Calculated properties

Within r2SCAN, SrMg2AuGa in I4mm is found to have a plasma frequency ωp of 5.57 eV, a root mean square (RMS) electron velocity on the Fermi surface of 6.76 ×10⁵ m/s, a resistivity–mean free path product (ρλ) of 11.5 ×10⁻¹⁶ Ω m², a lowest free-carrier plasma energy of 5.43 eV, a largest principal plasma frequency of 5.86 eV and a ρλ product along the best axis of 11.1 ×10⁻¹⁶ Ω m².
MnCo5 in No. 189 was studied in r2SCAN, where its volume dependence of the magnetic moment, ∂ln m/∂ln V equals 0.48 and its bulk modulus (K) equals 195 GPa.